Ba$_{3}$HfTi$_{2}$O$_{9}$ (barium hafnium titanium oxide) (P$\bar{3}$m1) / r²SCAN / slope of E$_{g}$ versus pressure 16.8 meV/GPa / calculated volume deformation potential of the band gap a$_{V}$ -2.97 eV / calculated volume deformation potential of the minimum direct band gap -1.97 eV / bulk modulus of elasticity 176 GPa